First-principles data

- silicon nitride, recoil event initiated on the nitrogen sublattice, β-Si3N4 structure, PKA off the threefold axes with 3 Si neighbors, 182-atom supercell, 0 K, recoil direction [0.1 -0.05 -0.05 1], 38° from the direction to a bonded neighbor, impact parameter 1.1 Å with the Si atom 1.4 Å ahead, single trajectory, PKA energy 20.6 eV: PBEsol on r2SCAN geometries (remark: not checked against measurements) maximum potential energy along the trajectory relative to the perfect crystal 16.22 eV
- SiGe [F-43m], recoiling Si atom, bonded to 4 Ge, 144-atom cell at 0 K, kicked about 3° off [-1-1-1], 68° from pointing at a bonded neighbour, on a line that passes 2.1 Å from the Ge atom 4.1 Å ahead, one trajectory after a recoil of 9.95 eV: r2SCAN meta-GGA (remark: not checked against measurements) maximum potential energy along the trajectory relative to the perfect crystal 8.63 eV
- Si [Fd-3m], recoiling Si atom, bonded to 4 Si, 144-atom cell at 0 K, kicked about 3° off [211], 22° from pointing at a bonded neighbour, on a line that passes 0.9 Å from the Si atom 2.2 Å ahead, one trajectory after a recoil of 15.7 eV: PBEsol on r2SCAN geometries (remark: not checked against measurements) maximum potential energy along the trajectory relative to the perfect crystal 11.70 eV
- silicon carbide [P6_3mc], recoil event initiated on the silicon sublattice, 4H, [-0.2 -0.8 1 0.35] PKA from one of the symmetry-inequivalent sites, CN = 4 (C), 192-atom box, 0 K, E_PKA = 67.5 eV, 54° off a NN direction, impact parameter b = 0.7 Å for Si at 4.3 Å downrange, single run: RPBE on r2SCAN geometries (remark: not checked against measurements) maximum potential energy along the trajectory relative to the perfect crystal 51.56 eV